formula  symmetry  system  functional  remark  ΔE$_{sub}$ [eV]
ZrSnSe$_4$  I$\bar{4}$, no. 82  Sb$_{Sn}$ center, site fraction 1/5  PET-OMat-S (machine-learned potential)  -  1.00
Sr$_2$CuO$_3$ (distrontium copper trioxide)  Immm, no. 71  Bi$_{Sr}$ center, site fraction 1/10  r2SCAN  -  4.49
MgAl$_2$Se$_4$  I$\bar{4}$2m, no. 121  Br$_{Se}$ center, site fraction 1/20  MS1  doubtful: it includes the strain energy of another functional's geometry  1.92
chalcopyrite cadmium silicon diarsenide  -  Hg$_{Cd}$ center, site fraction 1/10  PBEsol  -  0.39
SrCaMnSe$_3$  Cmcm, no. 63  Fe$_{Mn}$ center, site fraction 1/6  HSE06  not the ground state; doubtful: it includes the strain energy of another functional's geometry  0.69
δ-Pd2Al3  P-3m1  Cu substituting for Pd, 1 in 18  r2SCAN  -  1.37
HfZrNi$_2$Ge$_4$  P4mm, no. 99  Y$_{Zr}$ center, site fraction 1/4  r2SCAN  -  0.07
Ba$_6$IrPt$_2$  R$\bar{3}$, no. 148  La$_{Ba}$ center, site fraction 1/24  MS-PBEl  doubtful: it includes the strain energy of another functional's geometry  -0.60
Zr$_4$CN$_3$  P$\bar{1}$, no. 2  B$_{C}$ center, site fraction 1/4  PET-OMAD-S (machine-learned potential)  -  0.93
Y$_3$Zr$_2$N$_4$  P$\bar{3}$m1, no. 164  Sn$_{Zr}$ center, site fraction 1/8  r2SCAN  -  6.15
InSnSb  P3m1, no. 156  Mg$_{In}$ center, site fraction 1/9  r2SCAN  doubtful  -0.19
CsCl-type PdIn  -  Mn$_{Pd}$ center, site fraction 1/16  PBEsol  -  1.71
IrRhZnAl  F-43m  Ag substituting for Rh, 1 in 8  optPBE-vdW  doubtful  1.27
PbRu2TiO6  R3  Ga substituting for Pb, 1 in 4  HSE06  doubtful: it includes the strain energy of another functional's geometry  -3.34
SiC$_2$N$_4$  Pn$\bar{3}$m, no. 224  Ru$_{Si}$ center, site fraction 1/8  r2SCAN  -  6.68
tetragonal Nb$_4$N$_3$  -  Cd$_{Nb}$ center (5-fold site), site fraction 1/20  r2SCAN  -  3.14
Y$_5$SnS$_4$  I4/m, no. 87  Br$_{S}$ center, site fraction 1/12  r2SCAN  -  1.93
Heusler Co$_2$FeSi  -  Zr$_{Co}$ center, site fraction 1/16  r2SCAN  -  2.31
In3Ga2P4As  Cm  Pb substituting for Ga (site 2 of 2), 1 in 6  HSE06  doubtful: it includes the strain energy of another functional's geometry  2.14
Mg$_2$HfZrN$_4$  P2/m, no. 10  Ga$_{Mg}$ center (site 1 of 2), site fraction 1/8  AM05  doubtful: it includes the strain energy of another functional's geometry  2.41
alpha-phosphorus(V) nitride  C2/c, no. 15  As$_{N}$ center (site 2 of 3), site fraction 1/20  PBEsol  -  3.29
Sr$_2$PtNSb  P4/mmm, no. 123  Pb$_{Sb}$ center, site fraction 1/6  r2SCAN+SOC  -  0.93
Zn2Si2P3As  C2  Ge substituting for As, 1 in 4  r2SCAN  -  1.57
KMgTlSiTe4  I222  Ga substituting for Mg, 1 in 4  PET-OMat-S (machine-learned potential)  -  1.22